First-principles data

We ran SevenNet-0 (machine-learned potential) on Mo2CrN (space group P63/mmc) and found that its bulk modulus B is 269 GPa.
We ran r²SCAN on Ti2PdNi3Al2 (space group P3m1) (+2% uniaxial strain along [1-100]) and found that its DOS within ~0.2 eV of EF is 0.671 states/eV per atom, its elastic strain energy is 3.331 meV atom⁻¹ and its uniaxial tensile stress (negative in compression) is 3.876 GPa.
We ran PBEsol on tetragonal YNbO4 (space group I41/a) (+2% biaxial strain in the (001) plane, other dimensions held) and found that its effective mass of electrons is 2.08 m₀.
When ScIn2AlGaN5 (space group Cm) is calculated with Hartree-Fock, the volume is 13.4 Å^3/atom.
We ran HSE06 on CsZnP (space group P-6m2) (under uniaxial strain of -1.6% in the [1-100] direction) and found that its calculated min. direct gap is 1.431 eV, its hole effective mass (harmonic mean over directions) is 0.283 m₀, its elastic strain energy is 2.039 meV atom⁻¹ and its uniaxial tensile stress (negative in compression) is -1.432 GPa.
We ran optB88-vdW on CSe2 (space group P42/mnm) (under 0.5 GPa pressure) and found that its volume is 28.6 Å^3/atom.
We ran r²SCAN on CdGa2SiAs4 (space group I-42m) and found that its ΔHf is -0.32 eV atom⁻¹.
When In3AlNP3 (space group P3m1) is calculated with MS-B86bl, the volume is 22.1 Å^3/atom.
When MgFePd6 (space group I4mm) is calculated with PBEsol, the DOS within ~0.2 eV of EF is 0.912 states/eV per atom, the spin polarization ratio near the Fermi energy is -27.87 % and the maximum site-projected spin moment is 3.235 Bohr magnetons.
When Ta8Ru3Zn (space group P4/mmm) is calculated with PBEsol, the ΔHf is -0.17 eV atom⁻¹.
When Ba4BiO6 (space group R-3c) (under biaxial strain of -1.2% in the (10-10) plane) is calculated with r²SCAN, the c lattice constant is 12.82 Å, the density is 6.834 g/cm3, the mean nearest-neighbour (NN) spacing is 2.436 Å, the minimum first-shell distance around O is 2.273 Å, the maximum distance from O to its first-shell neighbors is 2.281 Å and the out-of-plane strain normal to (10-10) is 1.150 %.
We ran r²SCAN on Zn3ScInSe6 (space group R3) and found that its effective mass of electrons is 0.23 m₀.
We ran HSE06+D3 on HfZr2S5Te (space group P1) (+2% biaxial strain in the (001) plane, other dimensions held) and found that its mean nearest-neighbour (NN) spacing is 2.591 Å, its minimum first-shell distance around Hf is 2.540 Å and its maximum distance from Hf to its first-shell neighbors is 2.556 Å.
We ran PBEsol on Y2ZnMnO6 (space group C2/m) (spins alternating (001) planes) and found that its net magnetic moment μ is 0.00 μ_B/atom.
When C2H8FN4O4P (space group Cc) (under uniaxial strain of -1.6% in the [001] direction) is calculated with HSE06+BSE, the Eb^exc of the direct-exciton ground state is 2.996 eV, the energy of the lowest optically active exciton is 4.812 eV and the refractive index at 589 nm including excitonic effects is 1.699.
We ran PET-OMat-S (machine-learned potential) on YMnFeSi2 (space group C2) and found that its Hill shear modulus is 66.90 GPa, its polycrystalline Young's modulus (Hill) is 171.2 GPa, its largest normal-mode wavenumber at the simulation cell's Brillouin-zone center is 410.9 cm⁻¹, its E − E(I-4m2 ordering) is 4.884 meV atom⁻¹, its isotropic Poisson ratio (VRH) is 0.280 and its longitudinal wave velocity of the polycrystalline aggregate is 6.276 km s⁻¹.